Calculated properties

compound  case  theory  length of the breaking Mo-C bond in the transition state [Å]  magnitude of the imaginary vibrational wavenumber at the saddle point, slab kept rigid [1/cm]  Bader charge on the adsorbate in the transition state (net) [e]  ZPE(TS) − ZPE(reactant state) [eV]
reaction Mo(CH2CHCH2)Cp(CO)2* → MoCp(CO)2* + CH2CHCH2* on Mo(110) precovered with 4.6 O per nm²  slab cell with a surface area of 1.75 nm²  rev-vdW-DF2  3.13  92  -2.44  0.00